When MoReSe4 in P-6m2, no. 187 is calculated with rev-vdW-DF2, the cell parameter a is 3.297 Å, the cell length c is 12.88 Å, the calculated density is 8.190 g/cc and the average nearest-neighbor distance ⟨d_NN⟩ is 2.537 Å.
When VPt2Se4Te2 in P-3m1, no. 164 (under biaxial strain of -1% in the (0001) plane) is calculated with PBE+D3(BJ), the cell parameter a is 3.772 Å, the cell length c is 15.69 Å, the calculated density is 8.698 g/cc, the average nearest-neighbor distance ⟨d_NN⟩ is 2.573 Å, the minimum first-shell distance around Te is 2.616 Å and the distance from tellurium to the furthest atom in its first coordination sphere is 2.616 Å.